First-principles data

Calculations on AuCu3-type UIn3 with AM05+SOC (remark: not the ground state) yield a net magnetic moment of 0.6 μB per atom. Calculations on CrPt3 [#139] (ferromagnetic (100) sheets with alternating magnetization) with DFT-PBEsol yield a net magnetic moment of 0.0 μB per atom. Experiment gives CrPt3 (Cu3Au type, Pm-3m) a saturation moment per atom of 0.545 μB (0 K, ordered state). Calculations on Hf2Ti2Cr3N7 [#160] (pressure: 6 GPa) with DFT-r2SCAN (remark: doubtful) yield a net magnetic moment of 0.4 μB per atom. Calculations on KPrS2 [#166] (under biaxial strain of +0.8% in the (0001) plane) with DFT-PBEsol yield a net magnetic moment of 0.5 μB per atom.